DFT results

Crystal & Space group & Case & Method & Calculated density [g/cm3] & Atomisation energy per atom [eV/atom] & N(E$_{F}$) [per eV per atom] \\
\hline
tetragonal La$_{3}$Nb$_{2}$N$_{6}$ & #139 & without spin polarization & DFT (r2SCAN) & 6.81 & 6.41 & 0.168 \\